DFT results

## rhombohedral BaSrHf2O6 [R3]
DFT (r2SCAN) results
static dielectric constant κ: 13.1

## monoclinic aluminum niobate, uniaxial [010] strain of +3%
DFT (r2SCAN) results
static dielectric constant κ: 14.9
observed: unstrained AlNbO4 (C2/m): static permittivity = 12 (ceramic, at microwave frequency)

## Rb4TeSe [P4/mmm]
DFT (PBEsol) results
static dielectric constant κ: 6.1

## orthorhombic RbKAu2SeS [Amm2], -1% (001) biaxial strain
DFT (r2SCAN) results
static dielectric constant κ: 8.4

## rhombohedral MgHfO3 (magnesium hafnate) [R-3]
DFT (PBEsol) results
static dielectric constant κ: 14.6

## CsRbH4N2 [Pm], on the lattice of CsKH4N2
DFT (PBEsol) results
static dielectric constant κ: 17.4

## cubic CaSiO3 perovskite [Pm-3m], +4.5% biaxial strain in the (110) plane
r2SCAN+D3(BJ) results
static dielectric constant κ: 42.3
observed: unstrained CaSiO3 (wollastonite, P-1): static permittivity = 6.6 (ceramic, at 1 MHz)

## MgCd3S3Se [P3m1], -1.2% biaxial strain in the (0001) plane
DFT (PBEsol) results
remark: doubtful
static dielectric constant κ: 8.9

## ZnTiF6 [R-3]
r2SCAN+D3(BJ) results
static dielectric constant κ: 8.8

## CaV2O6 [C2/m]
DFT (r2SCAN) results
static dielectric constant κ: 11.2
observed: static permittivity = 10.2 (ceramic, microwave frequency)

## rhombohedral RbSrCaO6I [R3]
DFT (PBEsol) results
static dielectric constant κ: 9.3

## ScSb2SeS3Br [Cm]
DFT (PBEsol) results
static dielectric constant κ: 41.2

## rhombohedral Ba3Ca3Bi2SbH3 [R32]
DFT (PBEsol) results
remark: doubtful
static dielectric constant κ: 20.3

## monoclinic FrAgCu2Se2 [C2/m]
DFT (PBEsol) results
static dielectric constant κ: 7.5

## NaBaCaAgBr6 [R3]
DFT (r2SCAN) results
static dielectric constant κ: 7.2

## rhombohedral RbScTe2 [R-3m]
DFT (r2SCAN) results
static dielectric constant κ: 13.8

## orthorhombic AlIn3O4 [Amm2]
PBEsol+D3(BJ)-ATM results
static dielectric constant κ: 10.3

## tetragonal Ba2ScLiO4 [P4/mmm]
DFT (PBEsol) results
static dielectric constant κ: 26.3

## NaCuC2 [P4/mmm], -0.5% uniaxial strain along [100]
DFT (PBEsol) results
remark: doubtful
static dielectric constant κ: 7.0

## monoclinic Mg2Cd2ZnS5 [Cm]
DFT (r2SCAN) results
static dielectric constant κ: 7.8

## orthorhombic CsHO [Cmc2_1], -3% (001) biaxial strain
DFT (r2SCAN) results
static dielectric constant κ: 11.0

## orthorhombic BeZn3Se2Te2 [Pmm2], 1.5 GPa
DFT (PBEsol) results
static dielectric constant κ: 10.3

## orthorhombic BaAl2Te2Se2 [Pnc2]
DFT (r2SCAN) results
static dielectric constant κ: 9.3

## rhombohedral Ra4As3PH4 [R3m]
DFT (PBEsol) results
remark: doubtful
static dielectric constant κ: 16.0